DFT results

altaite (PbTe), P = 3 GPa by PBE0@PBE => calculated Eg (direct) 1.308 eV [expt.: PbTe (rocksalt, Fm-3m) at ambient pressure: smallest direct gap = 0.32 eV (300 K, direct)]